At the ωB97M-V//ωB97X-D3(BJ) (ωB97X-V for some structures) level, the gas-phase ligand exchange Ru(Me-amd)2(CO)2 + SiH2Cl2 → Ru(Me-amd)Cl(CO)2 + SiH2ClN(C(CH3)(NCH3))(CH3) (Me-amd: N,N'-dimethylacetamidinate) (remark: not checked against measurements) shows a molar Gibbs energy change on reaction at 300 °C and a pressure of 1 bar of 26.8 kJ mol⁻¹ and a molar Gibbs energy change on reaction at 400 °C and a pressure of 1 bar of 23.1 kJ mol⁻¹.